β-K2SO4-type barium orthosilicate by r2SCANh => net magnetization 0.00 μB per atom
HfSiS in No. 129 by optB86b-vdW => net magnetization 0.00 μB per atom
MgZn₄O₅ in No. 156 by r2SCANh => net magnetization 0.00 μB per atom
Sr₃Nd₄O₉ in No. 9 by r2SCAN+rVV10 (remark: 4f moments left out) => net magnetization 0.00 μB per atom